Ge (111) contacted by VH2 by r²SCAN with HSE06 band edges (remark: this method failed its lab check) → electron Schottky barrier 0.72 eV, hole Schottky barrier -0.06 eV
amorphous Al0.7Si0.3O1.65 on InAlAs2 by r²SCAN with hybrid band edges (remark: a learned potential made the glass; this method failed its lab check) → conduction-band offset ΔEc (Al0.7Si0.3O1.65 relative to InAlAs2) 2.90 eV, valence-band offset ΔEv (barrier for holes) 3.607 eV
hexagonal Co (10-10) contact on AgScSe2 (10-12) by r²SCAN+rVV10 with HSE06 band edges (remark: this method failed a lab check: a barrier's change between two metals on one substrate) → electron Schottky barrier 0.60 eV, hole Schottky barrier 0.75 eV
LaSi on Si(001), with segregated Ba by r²SCAN with HSE06 band edges (remark: this method failed its lab check) → electron Schottky barrier 0.25 eV, hole Schottky barrier 0.86 eV
SiGe (100) contacted by ScPd by r²SCAN with HSE06 band edges (remark: this method failed its lab check) → electron Schottky barrier 0.27 eV, hole Schottky barrier 0.77 eV
Ti5Ge3 on InP(110) by r²SCAN with HSE06 band edges (remark: this method failed a lab check: a barrier's change between two contacts on one III–V crystal; this method failed a lab check: a barrier's change between two nitrides or other such compounds on Si or Ge) → electron Schottky barrier 0.22 eV, hole Schottky barrier 1.12 eV
3C-SiC (100) contacted by Co by r²SCAN with HSE06 band edges (remark: this method failed its lab check) → electron Schottky barrier 0.45 eV, hole Schottky barrier 1.77 eV; vs observed: Co on SiC (3C): Schottky barrier for electrons 0.69 eV (film, (100) face, grown on Si, XPS)
GaP (100) contacted by TiCr2 by r²SCAN with HSE06 band edges (remark: this method failed its lab check) → electron Schottky barrier 1.09 eV, hole Schottky barrier 1.15 eV
monolayer ZrSe3 on PdTe2 by r²SCAN+rVV10 with HSE06 band edges (remark: this method failed a lab check: a barrier's change between two contacts, against spectra) → electron Schottky barrier 0.403 eV, hole Schottky barrier 0.821 eV
Sb2Te (0001) contact on CaMg2As2 (0001) by r²SCAN+rVV10 with HSE06 band edges (remark: this method failed a lab check: a barrier's change between two metals on one substrate) → electron Schottky barrier 1.79 eV, hole Schottky barrier 0.05 eV
Pt2Si on GaAs(001) by r²SCAN with HSE06 band edges (remark: this method failed a lab check: a barrier's change between two contacts on one III–V crystal; this method failed a lab check: a barrier's change between two nitrides or other such compounds on Si or Ge) → electron Schottky barrier 0.93 eV, hole Schottky barrier 0.30 eV
CdZnTe2 (001) contacted by HfMo2 by r²SCAN with HSE06 band edges (remark: this method failed its lab check) → electron Schottky barrier 0.74 eV, hole Schottky barrier 0.74 eV
LaGa2 (10-11) contact on SiB3 (010) by r²SCAN+rVV10 with HSE06 band edges (remark: this method failed a lab check: a barrier's change between two metals on one substrate) → electron Schottky barrier 0.75 eV, hole Schottky barrier 1.44 eV
Sn (110) contact on Sr3P2O8 (01-15) by r²SCAN+rVV10 with HSE06 band edges (remark: this method failed a lab check: a barrier's change between two metals on one substrate) → electron Schottky barrier 3.17 eV, hole Schottky barrier 4.36 eV
6H-SiC (0001) contacted by ErH2 by r²SCAN with HSE06 band edges (remark: this method failed its lab check; 4f levels left out) → electron Schottky barrier 1.17 eV, hole Schottky barrier 1.74 eV
NiSi2 on Si(001), with segregated Te by r²SCAN with HSE06 band edges (remark: this method failed its lab check) → electron Schottky barrier -0.07 eV, hole Schottky barrier 1.19 eV